Calculated properties

With r2SCAN-L, we obtain for FeCoPtPd (Pmmm) a density of states within about 0.2 eV of the Fermi level of 0.506 states/eV per atom, a mean Fermi velocity of 4.411 10⁵ m/s, a spin polarisation near the Fermi level of -38.62 % and a largest spin moment on one atom of 3.064 μB.
With r2SCAN meta-GGA, we obtain for InTlH6 (Fm-3m) a density of states within about 0.2 eV of the Fermi level of 0.143 states/eV per atom, a shear modulus (Hill average) of 22.00 GPa, a Young's modulus (Hill average) of 57.00 GPa, a Poisson's ratio (Hill average) of 0.296, a longitudinal speed of sound in a polycrystal of 4.032 km/s and a transverse speed of sound in a polycrystal of 2.172 km/s.
With DFT (PBEsol), we obtain for AgCuBi (I4/mmm) (-2.4% [100] uniaxial strain) a density of states within about 0.2 eV of the Fermi level of 0.397 states/eV per atom, an energy relative to the unstrained cell of 2.269 meV/atom and a uniaxial stress, positive in tension of -1.604 GPa.
Calculations on Nb2ZrSeTe5 (P3m1) (-2.4% (0001) biaxial strain) with MGGAC yield a density of states within about 0.2 eV of the Fermi level of 0.595 states/eV per atom.